DFT results

When Cl⁻ production by DEA to gas-phase SiCl2(C2H4) with SiCl(C2H4) as the neutral fragment is calculated with r2SCAN-D4//ωB97X-D3(BJ) (remark: not checked against measurements), the thermochemical reaction threshold ΔE(0 K) is 0.96 eV. We ran r2SCAN-D4//ωB97X-D3(BJ) on F-atom loss on electron ionization of gaseous MoF2 (products: MoF⁺ + F + 2 e⁻) (remark: not checked against measurements) and found that its thermochemical reaction threshold ΔE(0 K) is 13.51 eV. We ran CCSD(T)//ωB97X-D3(BJ) on the gas-phase dissociative electron attachment e⁻ + BF3(NCMe) → BF2(NCMe) + F⁻ (NCMe: acetonitrile) (remark: not checked against measurements) and found that its thermochemical reaction threshold ΔE(0 K) is 2.67 eV. We ran B2GP-PLYP-D3(BJ)//ωB97X-D3(BJ) on the gas-phase dissociative ionization e⁻ + AsCl2(NHtBu) → AsCl2 + NHtBu⁺ (rearranged) + 2 e⁻ (remark: not checked against measurements) and found that its thermochemical reaction threshold ΔE(0 K) is 7.77 eV. When the gas-phase ion-pair formation e⁻ + TiCpMe3 → TiMe3⁺ + Cp⁻ + e⁻ is calculated with ωB97M-V//ωB97X-D3(BJ) (remark: not checked against measurements), the thermochemical reaction threshold ΔE(0 K) is 8.86 eV. We ran B2GP-PLYP-D3(BJ)//ωB97X-D3(BJ) on NCO⁻ formation from gaseous AsH2(NCO) by electron-induced ion-pair dissociation, leaving AsH2⁺ (remark: not checked against measurements) and found that its thermochemical reaction threshold ΔE(0 K) is 9.02 eV. We ran ωB97M-V//ωB97X-D3(BJ) on H-atom loss on electron ionization of gaseous HOI (products: IO⁺ + H + 2 e⁻) (remark: not checked against measurements) and found that its thermochemical reaction threshold ΔE(0 K) is 13.95 eV. When the gas-phase dissociative ionization e⁻ + Cu(NMe2)2 → Cu(NMe2)⁺ + NMe2 + 2 e⁻ is calculated with r2SCAN-D4//ωB97X-D3(BJ) (remark: not checked against measurements; a structure keeps a stray imaginary mode), the thermochemical reaction threshold ΔE(0 K) is 9.75 eV. We ran CCSD(T)//ωB97X-D3(BJ) on the formation of the Ti(OH)⁺/Cl⁻ ion pair in electron collisions with free TiCl(OH) molecules (remark: not checked against measurements) and found that its thermochemical reaction threshold ΔE(0 K) is 8.30 eV. We ran r2SCAN-D4//ωB97X-D3(BJ) on the gas-phase dissociative ionization e⁻ + IrCp(CO)(PH3) → Ir(CO)(PH3)⁺ + Cp + 2 e⁻ (remark: not checked against measurements) and found that its thermochemical reaction threshold ΔE(0 K) is 11.44 eV. We ran ωB97M-V//ωB97X-D3(BJ) on the gas-phase dissociative ionization e⁻ + SiMe2(SH) → SiMe(SH)⁺ + CH3 + 2 e⁻ (remark: not checked against measurements) and found that its thermochemical reaction threshold ΔE(0 K) is 10.35 eV. We ran B2GP-PLYP-D3(BJ)//ωB97X-D3(BJ) on the gas-phase dissociative electron attachment e⁻ + SeF5 → SeF4 + F⁻ (remark: not checked against measurements) and found that its thermochemical reaction threshold ΔE(0 K) is -2.20 eV. When the gas-phase ion-pair formation e⁻ + HNEt2 → CH3CH2NHCH2⁺ + CH3⁻ + e⁻ (parent molecule: diethylamine) is calculated with ωB97M-V//ωB97X-D3(BJ) (remark: not checked against measurements), the thermochemical reaction threshold ΔE(0 K) is 9.09 eV. When the fragmentation of gaseous PCl2(SH) into PCl2 and SH⁻ upon electron capture is calculated with CCSD(T)//ωB97X-D3(BJ) (remark: not checked against measurements), the thermochemical reaction threshold ΔE(0 K) is 0.36 eV. When the gas-phase dissociative ionization e⁻ + InMe(iPr) → InMe⁺ + iPr + 2 e⁻ is calculated with r2SCAN-D4//ωB97X-D3(BJ) (remark: not checked against measurements), the thermochemical reaction threshold ΔE(0 K) is 7.92 eV. When the gas-phase dissociative ionization e⁻ + AlH2(OH2) → AlH(OH2)⁺ + H + 2 e⁻ is calculated with PBE0-D3(BJ)//ωB97X-D3(BJ) (remark: not checked against measurements), the thermochemical reaction threshold ΔE(0 K) is 9.05 eV.